Relaxed structures from a DFT study of Mg on Ga's site at the Ga core of the 30° Shockley partial in GaSb (F-43m)

They can include metastable forms and reference structures, such as a clean host or a free molecule. Learned potentials proposed many of the starting structures, and made any amorphous part.

The defect in the perfect supercell (Ga287MgSb288, charge +1), relaxed in r2SCAN:
576
Lattice="22.5373 -21.2484 0 22.5373 21.2484 0 0 0 17.3492" pbc="T T T"
Sb 22.537 -18.594 0
Ga 25.04 -17.711 0.001
Sb 25.039 -15.053 0.001
Sb 17.529 -15.048 0
Ga 20.033 -14.166 0.001
Ga 27.542 -14.17 0.002
Sb 12.52 -11.509 -0.001
Sb 20.032 -11.508 0
Sb 27.541 -11.513 0.002
Ga 15.023 -10.626 0
Ga 22.536 -10.626 0.001
Ga 30.044 -10.628 0
Sb 15.024 -7.968 -0.001
Sb 22.533 -7.969 0
Sb 30.019 -7.97 0.017
Ga 10.016 -7.084 0
Ga 17.527 -7.084 0
Ga 25.037 -7.086 0.001
Sb 10.017 -4.426 -0.001
Sb 17.529 -4.426 -0.001
Sb 25.043 -4.429 0
Ga 5.007 -3.543 0
Ga 12.52 -3.542 0
Ga 20.033 -3.544 0
Ga 27.549 -3.548 0
Sb 5.009 -0.886 -0.001
Sb 12.521 -0.883 -0.001
Sb 20.035 -0.886 -0.001
Sb 27.549 -0.889 -0.001
Sb 35.051 -0.86 0.014
Sb 42.572 -0.888 -0.001
Ga 7.512 -0.001 0.001
Ga 15.024 0.001 0
Ga 22.538 -0.003 0
Ga 30.054 -0.007 -0.001
Ga 37.562 0.001 -0.001
Sb 7.513 2.656 0
Sb 15.025 2.659 -0.001
Sb 22.538 2.655 -0.001
Sb 30.051 2.653 -0.001
Sb 37.563 2.661 0.001
Ga 10.017 3.543 0.001
Ga 17.529 3.542 -0.001
Ga 25.042 3.538 0
Ga 32.552 3.541 0
Ga 40.067 3.542 0.001
Sb 10.019 6.199 -0.001
Sb 25.041 6.196 -0.001
Sb 32.553 6.2 -0.001
Ga 12.521 7.098 0
Ga 20.031 7.084 0.001
Ga 27.545 7.08 0
Ga 35.057 7.081 0.001
Sb 27.546 9.738 -0.001
Ga 15.045 10.626 0.035
Ga 22.535 10.624 0.001
Ga 30.048 10.623 0
Sb 30.051 13.281 -0.001
Ga 17.538 14.145 0.034
Ga 25.041 14.163 -0.001
Sb 25.042 16.821 -0.001
Ga 20.022 17.699 0
Ga 22.536 21.244 0.001
Sb 15.07 13.255 0.062
Ga 21.283 -17.71 2.169
Sb 21.283 -15.052 2.169
Sb 28.799 -15.05 2.169
Ga 16.276 -14.166 2.17
Ga 23.786 -14.169 2.17
Sb 16.276 -11.508 2.169
Sb 23.785 -11.512 2.17
Sb 31.305 -11.507 2.167
Ga 11.267 -10.626 2.169
Ga 18.779 -10.626 2.17
Ga 26.289 -10.629 2.171
Sb 11.269 -7.968 2.167
Sb 18.779 -7.968 2.168
Sb 26.276 -7.971 2.176
Sb 33.814 -7.962 2.155
Ga 13.771 -7.084 2.168
Ga 21.282 -7.086 2.17
Ga 28.775 -7.088 2.18
Ga 36.339 -7.106 2.18
Sb 6.261 -4.427 2.168
Sb 13.773 -4.426 2.168
Sb 21.286 -4.428 2.168
Sb 28.799 -4.429 2.17
Sb 36.308 -4.436 2.157
Ga 31.309 -3.552 2.16
Ga 38.81 -3.552 2.161
Ga 8.764 -3.543 2.169
Ga 16.276 -3.542 2.168
Ga 23.79 -3.545 2.169
Sb 1.254 -0.885 2.169
Sb 8.765 -0.885 2.168
Sb 16.277 -0.884 2.167
Sb 23.791 -0.887 2.167
Sb 31.303 -0.89 2.169
Sb 38.814 -0.89 2.166
Ga 3.756 -0.001 2.169
Ga 11.268 -0.001 2.169
Ga 18.781 -0.002 2.168
Ga 26.295 -0.005 2.168
Ga 33.8 0.013 2.178
Ga 41.316 -0.005 2.167
Sb 3.757 2.656 2.169
Sb 11.269 2.656 2.169
Sb 18.782 2.655 2.167
Sb 26.295 2.653 2.167
Sb 33.802 2.668 2.174
Sb 41.318 2.654 2.168
Ga 6.26 3.541 2.169
Ga 13.772 3.543 2.169
Ga 21.285 3.54 2.169
Ga 28.798 3.537 2.169
Ga 36.309 3.541 2.17
Sb 13.774 6.2 2.166
Sb 21.286 6.197 2.167
Sb 28.798 6.195 2.167
Sb 36.31 6.2 2.169
Ga 8.765 7.085 2.168
Ga 16.285 7.063 2.181
Ga 23.789 7.081 2.169
Ga 31.3 7.081 2.169
Sb 16.289 9.711 2.183
Sb 23.79 9.738 2.167
Sb 31.302 9.739 2.167
Ga 11.273 10.629 2.162
Ga 18.784 10.621 2.173
Ga 26.293 10.622 2.169
Sb 18.815 13.28 2.183
Sb 26.296 13.28 2.167
Ga 21.308 14.162 2.181
Ga 28.798 14.164 2.168
Sb 21.288 16.821 2.166
Ga 23.789 17.705 2.169
Sb 22.537 -18.593 4.337
Ga 25.041 -17.709 4.338
Sb 17.528 -15.052 4.337
Sb 25.042 -15.052 4.337
Ga 20.031 -14.168 4.338
Ga 27.545 -14.167 4.338
Sb 12.519 -11.509 4.337
Sb 20.03 -11.511 4.338
Sb 27.546 -11.51 4.338
Ga 15.022 -10.626 4.338
Ga 22.534 -10.627 4.339
Ga 30.051 -10.625 4.337
Sb 15.022 -7.968 4.336
Sb 22.529 -7.97 4.34
Sb 30.051 -7.968 4.336
Ga 10.017 -7.084 4.336
Ga 17.525 -7.084 4.337
Ga 25.031 -7.086 4.344
Ga 32.561 -7.091 4.327
Sb 10.017 -4.426 4.337
Sb 17.528 -4.426 4.336
Sb 25.041 -4.428 4.338
Sb 32.557 -4.43 4.334
Sb 40.066 -4.429 4.333
Ga 35.064 -3.551 4.328
Ga 5.009 -3.542 4.338
Ga 12.52 -3.542 4.337
Ga 20.033 -3.545 4.337
Ga 27.547 -3.546 4.338
Sb 5.01 -0.885 4.337
Sb 12.521 -0.885 4.337
Sb 20.035 -0.888 4.335
Sb 27.546 -0.888 4.338
Sb 35.057 -0.888 4.335
Sb 42.57 -0.888 4.336
Ga 7.513 0 4.338
Ga 15.024 -0.001 4.337
Ga 22.538 -0.003 4.337
Ga 30.05 -0.007 4.338
Ga 37.561 -0.007 4.335
Sb 7.514 2.657 4.337
Sb 15.026 2.656 4.337
Sb 22.539 2.654 4.335
Sb 30.049 2.653 4.337
Sb 37.562 2.654 4.337
Ga 10.017 3.543 4.338
Ga 17.533 3.529 4.342
Ga 25.042 3.538 4.337
Ga 32.55 3.544 4.342
Ga 40.065 3.537 4.338
Sb 10.019 6.2 4.337
Sb 17.537 6.183 4.345
Sb 25.043 6.195 4.335
Sb 32.551 6.202 4.339
Ga 12.523 7.085 4.337
Ga 20.036 7.079 4.34
Ga 27.546 7.08 4.337
Ga 35.056 7.082 4.339
Sb 12.523 9.743 4.334
Sb 20.039 9.736 4.339
Sb 27.547 9.737 4.335
Ga 15.03 10.62 4.339
Ga 22.541 10.621 4.34
Ga 30.049 10.624 4.337
Sb 22.556 13.278 4.344
Sb 30.053 13.281 4.334
Ga 17.533 14.159 4.337
Ga 25.054 14.164 4.342
Sb 25.044 16.821 4.337
Ga 20.032 17.701 4.336
Ga 22.536 21.245 4.337
Sb 15.029 13.279 4.354
Ga 21.284 -17.71 6.506
Sb 21.284 -15.052 6.506
Sb 28.799 -15.05 6.506
Ga 16.274 -14.169 6.506
Ga 23.788 -14.168 6.507
Sb 16.274 -11.51 6.505
Sb 23.788 -11.51 6.506
Sb 31.304 -11.507 6.506
Ga 11.267 -10.625 6.506
Ga 18.777 -10.627 6.506
Ga 26.293 -10.626 6.507
Sb 11.268 -7.967 6.505
Sb 18.773 -7.968 6.505
Sb 26.293 -7.969 6.506
Sb 33.806 -7.965 6.505
Ga 13.771 -7.084 6.506
Ga 21.275 -7.085 6.506
Ga 28.8 -7.088 6.507
Ga 36.313 -7.088 6.506
Sb 6.263 -4.426 6.505
Sb 13.773 -4.426 6.505
Sb 21.284 -4.428 6.505
Sb 28.8 -4.429 6.505
Sb 36.309 -4.428 6.505
Ga 31.307 -3.55 6.506
Ga 8.765 -3.542 6.506
Ga 16.276 -3.543 6.506
Ga 23.789 -3.544 6.506
Ga 38.814 -3.55 6.506
Sb 1.253 -0.886 6.505
Sb 8.766 -0.884 6.505
Sb 16.277 -0.885 6.505
Sb 23.789 -0.887 6.505
Sb 31.303 -0.89 6.505
Sb 38.813 -0.889 6.505
Ga 3.756 -0.001 6.506
Ga 11.269 0.001 6.506
Ga 18.784 -0.01 6.506
Ga 26.293 -0.003 6.506
Ga 33.807 -0.007 6.506
Ga 41.316 -0.006 6.506
Sb 18.787 2.644 6.506
Sb 3.757 2.656 6.506
Sb 11.27 2.658 6.506
Sb 26.293 2.654 6.505
Sb 33.805 2.654 6.505
Sb 41.318 2.654 6.505
Ga 6.26 3.541 6.507
Ga 13.774 3.542 6.506
Ga 21.288 3.536 6.507
Ga 28.797 3.537 6.506
Ga 36.308 3.537 6.506
Sb 13.774 6.199 6.506
Sb 21.29 6.193 6.506
Sb 28.797 6.196 6.505
Sb 36.309 6.196 6.505
Ga 8.766 7.084 6.507
Ga 16.28 7.078 6.507
Ga 23.793 7.078 6.507
Ga 31.298 7.086 6.506
Sb 16.281 9.735 6.506
Sb 23.796 9.735 6.505
Sb 31.3 9.742 6.505
Ga 11.273 10.625 6.507
Ga 18.783 10.622 6.507
Ga 26.297 10.621 6.506
Sb 18.789 13.281 6.505
Sb 26.308 13.278 6.505
Ga 21.291 14.163 6.506
Ga 28.806 14.165 6.506
Sb 21.287 16.821 6.505
Ga 23.79 17.704 6.506
Sb 22.537 -18.593 8.674
Ga 25.041 -17.709 8.675
Sb 17.528 -15.052 8.674
Sb 25.042 -15.051 8.674
Ga 20.031 -14.168 8.675
Ga 27.546 -14.167 8.676
Sb 12.519 -11.508 8.674
Sb 20.03 -11.51 8.674
Sb 27.546 -11.509 8.675
Ga 15.022 -10.626 8.675
Ga 22.534 -10.627 8.674
Ga 30.051 -10.625 8.678
Sb 15.022 -7.967 8.674
Sb 22.529 -7.969 8.671
Sb 30.051 -7.967 8.676
Ga 10.018 -7.084 8.676
Ga 17.525 -7.084 8.676
Ga 25.03 -7.086 8.67
Ga 32.561 -7.091 8.685
Sb 10.017 -4.426 8.674
Sb 17.528 -4.426 8.674
Sb 25.041 -4.428 8.673
Sb 32.557 -4.43 8.676
Sb 40.066 -4.428 8.677
Ga 35.064 -3.55 8.684
Ga 5.009 -3.542 8.674
Ga 12.52 -3.542 8.675
Ga 20.033 -3.545 8.676
Ga 27.547 -3.546 8.675
Sb 5.01 -0.885 8.674
Sb 12.521 -0.885 8.674
Sb 20.035 -0.888 8.676
Sb 27.546 -0.887 8.673
Sb 35.057 -0.888 8.675
Sb 42.57 -0.888 8.675
Ga 7.513 0 8.675
Ga 15.024 -0.001 8.675
Ga 22.538 -0.003 8.676
Ga 30.05 -0.006 8.675
Ga 37.561 -0.006 8.677
Sb 7.514 2.657 8.674
Sb 15.026 2.657 8.675
Sb 22.539 2.654 8.675
Sb 30.049 2.653 8.673
Sb 37.561 2.654 8.674
Ga 10.017 3.543 8.675
Ga 17.533 3.53 8.672
Ga 25.042 3.538 8.676
Ga 32.55 3.545 8.67
Ga 40.065 3.537 8.675
Sb 10.019 6.201 8.676
Sb 17.537 6.184 8.668
Sb 25.043 6.195 8.676
Sb 32.551 6.202 8.672
Ga 12.523 7.086 8.677
Ga 20.036 7.079 8.674
Ga 27.546 7.079 8.676
Ga 35.056 7.082 8.674
Sb 12.523 9.743 8.678
Sb 20.039 9.736 8.672
Sb 27.547 9.737 8.675
Ga 15.03 10.62 8.676
Ga 22.541 10.621 8.673
Ga 30.049 10.624 8.676
Sb 15.029 13.28 8.656
Sb 22.556 13.278 8.666
Sb 30.053 13.281 8.676
Ga 17.533 14.16 8.675
Ga 25.054 14.164 8.67
Sb 25.044 16.822 8.674
Ga 20.032 17.701 8.676
Ga 22.536 21.245 8.675
Ga 21.284 -17.71 10.844
Sb 21.284 -15.052 10.842
Sb 28.799 -15.05 10.843
Ga 16.276 -14.166 10.843
Ga 23.787 -14.169 10.843
Sb 16.276 -11.508 10.842
Sb 23.786 -11.511 10.842
Sb 31.305 -11.506 10.845
Ga 11.267 -10.626 10.844
Ga 18.779 -10.625 10.843
Ga 26.289 -10.628 10.843
Sb 11.269 -7.967 10.844
Sb 18.779 -7.967 10.842
Sb 26.276 -7.971 10.836
Ga 13.771 -7.084 10.844
Ga 21.282 -7.086 10.844
Ga 28.774 -7.088 10.833
Ga 36.338 -7.105 10.832
Sb 6.261 -4.427 10.843
Sb 13.773 -4.426 10.843
Sb 21.286 -4.428 10.843
Sb 28.799 -4.429 10.841
Ga 8.764 -3.542 10.844
Ga 16.276 -3.542 10.844
Ga 23.79 -3.545 10.844
Sb 1.254 -0.885 10.842
Sb 8.765 -0.885 10.843
Sb 16.277 -0.884 10.843
Sb 23.791 -0.887 10.843
Sb 31.303 -0.889 10.841
Sb 38.814 -0.889 10.844
Ga 3.757 -0.001 10.843
Ga 11.268 -0.001 10.843
Ga 18.782 -0.002 10.845
Ga 26.295 -0.005 10.845
Ga 33.8 0.014 10.834
Ga 41.316 -0.005 10.845
Sb 3.758 2.656 10.843
Sb 11.269 2.657 10.843
Sb 18.782 2.655 10.844
Sb 26.295 2.653 10.844
Sb 33.802 2.669 10.837
Sb 41.318 2.655 10.842
Ga 6.261 3.541 10.844
Ga 13.772 3.543 10.844
Ga 21.285 3.54 10.844
Ga 28.798 3.537 10.844
Ga 36.309 3.542 10.842
Sb 13.774 6.2 10.845
Sb 21.286 6.197 10.844
Sb 28.798 6.195 10.843
Sb 36.31 6.2 10.842
Ga 8.765 7.085 10.846
Ga 16.285 7.064 10.834
Ga 23.789 7.081 10.844
Ga 31.3 7.082 10.844
Sb 16.289 9.713 10.829
Sb 23.791 9.738 10.844
Sb 31.302 9.74 10.843
Ga 18.784 10.622 10.841
Ga 26.293 10.622 10.844
Sb 18.815 13.28 10.827
Sb 26.296 13.28 10.844
Ga 21.308 14.163 10.832
Ga 28.798 14.164 10.844
Sb 21.288 16.822 10.844
Ga 23.789 17.706 10.843
Sb 33.814 -7.961 10.855
Sb 36.308 -4.435 10.853
Ga 31.309 -3.552 10.852
Ga 38.81 -3.551 10.851
Ga 11.273 10.63 10.852
Sb 15.071 13.255 12.947
Sb 22.537 -18.593 13.011
Ga 25.04 -17.71 13.012
Sb 25.039 -15.053 13.011
Sb 17.529 -15.048 13.011
Ga 20.033 -14.166 13.012
Ga 27.542 -14.17 13.012
Sb 12.52 -11.509 13.012
Sb 20.032 -11.508 13.011
Sb 27.541 -11.513 13.01
Ga 15.023 -10.626 13.012
Ga 22.536 -10.626 13.012
Ga 30.044 -10.628 13.014
Sb 15.024 -7.967 13.011
Sb 22.534 -7.969 13.011
Sb 30.018 -7.969 12.994
Ga 10.016 -7.084 13.012
Ga 17.527 -7.084 13.012
Ga 25.037 -7.086 13.013
Ga 32.519 -7.106 13.024
Sb 10.017 -4.426 13.011
Sb 17.529 -4.426 13.011
Sb 25.043 -4.428 13.011
Sb 32.566 -4.436 13.013
Sb 40.061 -4.434 13.019
Ga 5.007 -3.543 13.012
Ga 12.52 -3.542 13.012
Ga 20.033 -3.544 13.012
Ga 27.549 -3.548 13.013
Ga 35.065 -3.511 13.023
Sb 5.009 -0.886 13.011
Sb 12.521 -0.883 13.012
Sb 20.035 -0.886 13.012
Sb 27.549 -0.889 13.012
Sb 35.05 -0.859 12.996
Sb 42.572 -0.887 13.012
Ga 7.512 -0.001 13.012
Ga 15.024 0.001 13.013
Ga 22.538 -0.002 13.013
Ga 30.054 -0.007 13.013
Ga 37.562 0.002 13.013
Sb 7.513 2.656 13.012
Sb 15.025 2.66 13.012
Sb 22.538 2.655 13.012
Sb 30.051 2.653 13.011
Sb 37.563 2.662 13.009
Ga 10.017 3.543 13.012
Ga 17.529 3.542 13.014
Ga 25.042 3.538 13.013
Ga 32.552 3.541 13.012
Ga 40.067 3.543 13.011
Sb 10.019 6.2 13.013
Sb 17.529 6.199 13.014
Sb 25.042 6.196 13.012
Sb 32.553 6.2 13.012
Ga 12.521 7.098 13.014
Ga 20.031 7.085 13.013
Ga 27.545 7.08 13.013
Ga 35.057 7.081 13.012
Sb 20.032 9.742 13.013
Sb 27.546 9.738 13.012
Sb 12.526 9.753 13.021
Ga 15.044 10.626 12.982
Ga 22.535 10.624 13.012
Ga 30.048 10.623 13.012
Sb 22.54 13.282 13.013
Sb 30.051 13.281 13.012
Ga 17.538 14.145 12.979
Ga 25.041 14.163 13.013
Sb 25.042 16.821 13.011
Ga 20.022 17.7 13.012
Ga 22.536 21.245 13.011
Ga 21.291 -17.701 15.181
Sb 28.785 -15.065 15.181
Sb 21.288 -15.045 15.18
Ga 16.276 -14.167 15.181
Ga 23.791 -14.165 15.181
Sb 16.276 -11.509 15.18
Sb 23.789 -11.508 15.181
Sb 31.281 -11.538 15.181
Ga 11.267 -10.626 15.181
Ga 18.78 -10.626 15.181
Ga 26.293 -10.626 15.182
Ga 33.764 -10.624 15.182
Sb 11.269 -7.967 15.18
Sb 18.779 -7.968 15.18
Sb 26.288 -7.968 15.18
Sb 33.723 -7.994 15.179
Ga 13.772 -7.084 15.181
Ga 21.282 -7.085 15.181
Ga 28.794 -7.089 15.182
Mg 36.306 -7.085 15.181
Sb 6.261 -4.426 15.18
Sb 13.773 -4.425 15.18
Sb 21.286 -4.428 15.18
Sb 28.803 -4.43 15.18
Sb 36.312 -4.34 15.179
Ga 31.312 -3.553 15.181
Ga 8.763 -3.542 15.181
Ga 16.276 -3.542 15.181
Ga 23.79 -3.545 15.181
Ga 38.801 -3.51 15.181
Sb 1.25 -0.889 15.18
Sb 8.765 -0.884 15.18
Sb 16.277 -0.884 15.18
Sb 23.791 -0.887 15.18
Sb 31.306 -0.891 15.18
Sb 38.834 -0.857 15.18
Ga 3.752 -0.007 15.181
Ga 11.268 0.001 15.181
Ga 18.782 -0.002 15.181
Ga 26.296 -0.005 15.181
Ga 33.808 0 15.181
Ga 41.33 0.016 15.181
Sb 3.751 2.649 15.18
Sb 11.27 2.659 15.18
Sb 18.782 2.655 15.18
Sb 26.295 2.653 15.18
Sb 33.805 2.66 15.18
Sb 41.326 2.671 15.18
Ga 6.253 3.53 15.181
Ga 13.772 3.548 15.181
Ga 21.285 3.541 15.181
Ga 28.798 3.537 15.181
Ga 36.31 3.539 15.181
Sb 13.774 6.206 15.18
Sb 21.284 6.198 15.18
Sb 28.798 6.196 15.18
Sb 36.31 6.199 15.18
Ga 8.748 7.063 15.182
Ga 16.276 7.097 15.182
Ga 23.788 7.082 15.181
Ga 31.3 7.082 15.181
Sb 23.789 9.739 15.18
Sb 31.301 9.74 15.18
Sb 16.269 9.752 15.181
Ga 18.773 10.63 15.181
Ga 26.292 10.622 15.181
Sb 18.771 13.287 15.18
Sb 26.296 13.28 15.18
Ga 21.274 14.16 15.181
Ga 28.798 14.164 15.181
Sb 21.282 16.819 15.179
Ga 23.784 17.701 15.181
Ga 32.52 -7.107 17.338
Sb 32.565 -4.437 17.346
Sb 40.061 -4.434 17.34
Ga 35.064 -3.513 17.339
Sb 17.529 6.199 17.347
Sb 20.032 9.742 17.347
Sb 12.527 9.754 17.34
Sb 22.54 13.281 17.347
